With a mean-field microkinetic model on r²SCAN+rVV10//rev-vdW-DF2 (worse than guessing on published processes), we obtain for ruthenium thermal ALD on the Ru(10-11) surface by alternating Ru(DMBD)(CO)3 and HCOOH pulses (doses: 10 Pa for 2 s then 100 Pa for 10 s, with 5 s purges, dmbd: 2,3-dimethylbutadiene) (remark: this model missed its lab check; the precursor already loosens a ligand as it lands; the model has no sink for the precursor's carbon, so any that stays limits growth; self-limited growth, with solid C favoured) a net GPC (Ru, 300 °C) of 0.40 atoms/nm².